[r2SCAN] BaCuLuSTe₂ (Cmcm): density ρ = 6.69 g/cc, decomposition energy (negative if stable) = 26 meV per atom, atomisation energy per atom = 4.54 eV atom⁻¹
[r2SCAN] SiO2 (I-43m): density ρ = 1.77 g/cc, decomposition energy (negative if stable) = 16 meV per atom, atomisation energy per atom = 6.46 eV atom⁻¹; vs experiment: SiO2 (amorphous, fused quartz glass): density 2.2 g/cm³ (293 K); SiO2 (phase not stated): cohesive energy 1864.9 kJ/mol (standard enthalpy of atomization)
[r²SCAN+rVV10] Rb2BiAs (P212121): density ρ = 4.76 g/cc, atomisation energy per atom = 2.29 eV atom⁻¹
[r²SCAN+U] AgF₆NiRb (F4̄3m): density ρ = 4.54 g/cc, decomposition energy (negative if stable) = 64 meV per atom
[r2SCAN] F₃Lu (Pm3̄m): density ρ = 4.96 g/cc, atomisation energy per atom = 6.05 eV atom⁻¹; vs experiment: F3Lu (Pnma): density 8.33 g/cm³
[r2SCAN] In₂LiNi (Fm3̄m): density ρ = 7.64 g/cc, decomposition energy (negative if stable) = 22 meV per atom, atomisation energy per atom = 3.03 eV atom⁻¹, Fermi-level density of states = 0.25 per eV per atom
[r²SCAN+U+rVV10] CsF₄V (P4/mmm): density ρ = 4.32 g/cc, decomposition energy (negative if stable) = 14 meV per atom
[r²SCAN+rVV10] BaGdI₅ (C2/c): density ρ = 4.84 g/cc, decomposition energy (negative if stable) = 105 meV per atom, atomisation energy per atom = 3.67 eV atom⁻¹